Simulation summary

| compound | theory | remark | result |
|---|---|---|---|
| pseudomorphic W on a WSe2 monolayer | r²SCAN+rVV10 | this method missed its lab check on wetting; a form with a torn or sheared substrate is lower | energy per atom to add monolayer 1 from the unstrained bulk metal (negative if it wets) 4.75 eV; energy per atom to add monolayer 2 from the unstrained bulk metal -0.93 eV; change in surface energy from the first monolayer, against the bulk metal 8.06 J/m²; binding energy per atom of the first monolayer against free atoms (positive if bound) 3.61 eV |
| pseudomorphic Mo on clean cubic TaN(100) | r²SCAN+rVV10 | this method missed its lab check on wetting; depends on the slab's thickness, as the crystal is unstable; a soft, vacancy-free slab, unlike the real crystal; the slab's layers can slide, which moves energies by 0.2 eV | energy per atom to add monolayer 1 from the unstrained bulk metal (negative if it wets) 1.19 eV; change in surface energy from the first monolayer, against the bulk metal 1.99 J/m²; binding energy per atom of the first monolayer against free atoms (positive if bound) 4.79 eV |
| coherent epitaxial Cu film on Al(100) | r²SCAN+rVV10 | this method missed its lab check on wetting | energy per atom to add monolayer 1 from the unstrained bulk metal (negative if it wets) 0.10 eV; energy per atom to add monolayer 2 from the unstrained bulk metal 0.17 eV; energy per atom to add monolayer 3 from the unstrained bulk metal 0.02 eV; change in surface energy from the first monolayer, against the bulk metal 0.21 J/m²; binding energy per atom of the first monolayer against free atoms (positive if bound) 4.03 eV; energy per atom to bury the first monolayer under the substrate's top layer -0.36 eV |
| pseudomorphic Co on Ir(110) | rev-vdW-DF2 | the same calculation in r2SCAN+rVV10 missed its lab check on wetting | energy per atom to add monolayer 1 from the unstrained bulk metal (negative if it wets) -0.28 eV; energy per atom to add monolayer 2 from the unstrained bulk metal 0.32 eV; change in surface energy from the first monolayer, against the bulk metal -0.42 J/m²; binding energy per atom of the first monolayer against free atoms (positive if bound) 5.45 eV; energy per atom to bury the first monolayer under the substrate's top layer 0.47 eV |
| coherent epitaxial Fe film on Pd(110) | r²SCAN+rVV10 | this method missed its lab check on wetting; the program warned about an electronic state; the slab's magnetism may be an artefact | energy per atom to add monolayer 1 from the unstrained bulk metal (negative if it wets) -0.25 eV; change in surface energy from the first monolayer, against the bulk metal -0.38 J/m²; binding energy per atom of the first monolayer against free atoms (positive if bound) 5.14 eV |
| pseudomorphic Al on clean cubic TaN(100) | rev-vdW-DF2 | the same calculation in r2SCAN+rVV10 missed its lab check on wetting; depends on the slab's thickness, as the crystal is unstable; a soft, vacancy-free slab, unlike the real crystal; the slab's layers can slide, which moves energies by 0.2 eV | energy per atom to add monolayer 1 from the unstrained bulk metal (negative if it wets) 0.03 eV; change in surface energy from the first monolayer, against the bulk metal 0.05 J/m²; binding energy per atom of the first monolayer against free atoms (positive if bound) 3.32 eV |
| coherent Pb/ZrN(100) film-substrate system, with Pb strained to the bare substrate | r²SCAN+rVV10 | this method missed its lab check on wetting | energy per atom to add monolayer 1 from the unstrained bulk metal (negative if it wets) -0.02 eV; energy per atom to add monolayer 2 from the unstrained bulk metal -0.06 eV; change in surface energy from the first monolayer, against the bulk metal -0.04 J/m²; binding energy per atom of the first monolayer against free atoms (positive if bound) 3.13 eV |
| pseudomorphic Co on bare TaC(100) | r²SCAN+rVV10 | this method missed its lab check on wetting; the reference is hcp Co, though this method puts fcc lower | energy per atom to add monolayer 1 from the unstrained bulk metal (negative if it wets) 1.12 eV; energy per atom to add monolayer 2 from the unstrained bulk metal -0.33 eV; energy per atom to add monolayer 3 from the unstrained bulk metal 0.22 eV; change in surface energy from the first monolayer, against the bulk metal 1.81 J/m² |
| coherent epitaxial Ir film on Hf(0001) | RPBE | the same calculation in r2SCAN+rVV10 missed its lab check on wetting; the slab's magnetism may be an artefact | energy per atom to add monolayer 1 from the unstrained bulk metal (negative if it wets) -0.55 eV; energy per atom to add monolayer 2 from the unstrained bulk metal 1.74 eV; energy per atom to add monolayer 3 from the unstrained bulk metal 0.61 eV; change in surface energy from the first monolayer, against the bulk metal -0.98 J/m²; binding energy per atom of the first monolayer against free atoms (positive if bound) 7.08 eV; energy per atom to bury the first monolayer under the substrate's top layer -0.32 eV |
| coherent epitaxial Rh film on Ag(111) | PBEsol | the same calculation in r2SCAN+rVV10 missed its lab check on wetting | energy per atom to add monolayer 1 from the unstrained bulk metal (negative if it wets) 1.10 eV; energy per atom to add monolayer 2 from the unstrained bulk metal 0.13 eV; energy per atom to add monolayer 3 from the unstrained bulk metal 0.19 eV; change in surface energy from the first monolayer, against the bulk metal 2.49 J/m²; binding energy per atom of the first monolayer against free atoms (positive if bound) 5.57 eV; energy per atom to bury the first monolayer under the substrate's top layer -0.44 eV |
| coherent epitaxial Zn film on Pd(100) | PBEsol | the same calculation in r2SCAN+rVV10 missed its lab check on wetting | energy per atom to add monolayer 1 from the unstrained bulk metal (negative if it wets) -1.07 eV; energy per atom to add monolayer 2 from the unstrained bulk metal 0.06 eV; energy per atom to add monolayer 3 from the unstrained bulk metal 0.07 eV; change in surface energy from the first monolayer, against the bulk metal -2.28 J/m²; binding energy per atom of the first monolayer against free atoms (positive if bound) 2.65 eV; energy per atom to bury the first monolayer under the substrate's top layer -0.28 eV |
| coherent epitaxial Ti film on Ag(111) | RPBE | the same calculation in r2SCAN+rVV10 missed its lab check on wetting | energy per atom to add monolayer 1 from the unstrained bulk metal (negative if it wets) 0.82 eV; energy per atom to add monolayer 2 from the unstrained bulk metal -0.26 eV; energy per atom to add monolayer 3 from the unstrained bulk metal 0.11 eV; change in surface energy from the first monolayer, against the bulk metal 1.70 J/m²; binding energy per atom of the first monolayer against free atoms (positive if bound) 4.00 eV; energy per atom to bury the first monolayer under the substrate's top layer -0.62 eV |